First-principles data

Task: estimate the DFT (r2SCAN) result for the (010) surface of Mg2Ir3Zn3 (Amm2) (5.9 Å film).
Answer: electronic density of states near the Fermi level (within about 0.2 eV) 0.728 states/eV per atom

Task: estimate the hybrid DFT (HSE06) result for the (100) surface of Nb2CoSi2 (C2/m) (8.4 Å film).
Answer: electronic density of states near the Fermi level (within about 0.2 eV) 0.348 states/eV per atom

Q: What does hybrid DFT (HSE06) give for TiTa2NbMo4(11-20) surface (R-3m) (thickness t = 6.8 Å)?
A: The electronic density of states near the Fermi level (within about 0.2 eV) is 0.805 states/eV per atom.

Task: estimate the r2SCAN+SOC result for Pd3Al(101) surface (I4/mcm) (thickness t = 8.9 Å).
Answer: electronic density of states near the Fermi level (within about 0.2 eV) 0.388 states/eV per atom

Q: What does optB88-vdW give for V5RhPt4(110) surface (P4/mmm) (thickness t = 5.7 Å)?
A: The electronic density of states near the Fermi level (within about 0.2 eV) is 1.154 states/eV per atom.

Q: What does HSE12s give for YSc2Al6 (P6/mmm)?
A: The electronic density of states near the Fermi level (within about 0.2 eV) is 0.323 states/eV per atom.

Task: estimate the DFT (r2SCAN) result for La2Sc2Ge2N (I4/mmm).
Answer: electronic density of states near the Fermi level (within about 0.2 eV) 0.823 states/eV per atom

Task: estimate the DFT-PBEsol result for MgZn2(001) surface (C2/c) (thickness t = 12.1 Å).
Answer: electronic density of states near the Fermi level (within about 0.2 eV) 0.271 states/eV per atom